Calculated properties

With hybrid DFT (HSE06), we obtain for F on O's site next to interstitial H in alpha-Al2O3 (space group R-3c) (net spin 1 μB at charge +1 and 0 μB at charge 0) (remark: one charge is never the lowest (negative U); such energies were too low in their lab check) a vertical emission energy if radiative (electron capture at charge +1) of 1.48 eV, a vertical photoionization energy (electron release from charge 0) of 7.18 eV, a vertical emission energy if radiative (hole capture at charge 0) of 0.93 eV and a vertical photoionization energy (hole release from charge +1) of 6.64 eV.
With DD-r2SCAN, we obtain for the Mg$_\text{Hf}$–Ti$_\text{Hf}$ center in m-hafnia (spin-polarized, total moment 0 μB at charge state 0 and 1 μB at charge state -1, not the lowest-energy structure but a metastable one at charge state 0) (remark: may be a broken-symmetry spin state; one charge is never the lowest (negative U); such values missed their lab check) a vertical emission energy if radiative (electron capture at charge 0) of 4.27 eV.
Calculations on the Zn$_\text{Ga}$–H$_\text{i}$ center in beta-gallium(III) oxide (Ga site with O coordination number 4 and average bond distance 1.84 Å, supercell moment 1 μB for charge +1, 0 μB for charge 0) with hybrid DFT (HSE06) (remark: such energies were too low in their lab check) yield a vertical emission energy if radiative (electron capture at charge +1) of 2.21 eV.
Calculations on the Sc$_\text{Si}$–Sc$_\text{Si}$ center in 4H-silicon carbide (space group P6$_3$mc) (kk configuration on Si sites, total magnetic moment 0 μ_B for q = 0 and 1 μ_B for q = -1, metastable configuration for q = -1) with DFT (r2SCAN) (remark: the spin is unsure; may be a broken-symmetry spin state; such energies were too low in their lab check) yield a vertical emission energy if radiative (electron capture at charge 0) of 2.11 eV, a vertical photoionization energy (electron release from charge -1) of 2.54 eV, a vertical emission energy if radiative (hole capture at charge -1) of 0.07 eV and a vertical photoionization energy (hole release from charge 0) of 0.50 eV.
Calculations on Mg on In's site next to a vacancy of O in bixbyite In2O3 (space group Ia-3) (on the In site with 6 O neighbours at a mean 2.19 Å, net spin 1 μB at charge +2 and 0 μB at charge +1, in a metastable form at charge +1) with hybrid DFT (HSE06) (remark: such energies were too low in their lab check) yield a vertical emission energy if radiative (electron capture at charge +2) of 1.01 eV.
Calculations on the In$_\text{Si}$–Pt$_\text{Si}$ center in silicon (total spin moment of 0 μB in the +1 charge state and 1 μB in the 0 charge state) with DD-r2SCAN (remark: such values missed their lab check) yield a vertical emission energy if radiative (electron capture at charge +1) of 0.62 eV, a vertical photoionization energy (electron release from charge 0) of 0.88 eV, a vertical emission energy if radiative (hole capture at charge 0) of 0.27 eV and a vertical photoionization energy (hole release from charge +1) of 0.53 eV.
Calculations on Zr on Si's site next to interstitial Li in α-quartz SiO2 (space group P3221) (net spin 0 μB at charge +1 and 1 μB at charge 0) with hybrid DFT (HSE06) (remark: such energies were too low in their lab check) yield a vertical emission energy if radiative (electron capture at charge +1) of 0.43 eV, a vertical photoionization energy (electron release from charge 0) of 2.92 eV, a vertical emission energy if radiative (hole capture at charge 0) of 4.90 eV and a vertical photoionization energy (hole release from charge +1) of 7.40 eV.
Calculations on the Cd$_\text{Ga}$–Mg$_\text{Ga}$ center in gallium nitride (total spin moment of 2 μB in the 0 charge state and 1 μB in the -1 charge state) with hybrid DFT (HSE06) (remark: such energies were too low in their lab check) yield a vertical emission energy if radiative (electron capture at charge 0) of 2.48 eV and a vertical photoionization energy (hole release from charge 0) of 0.74 eV.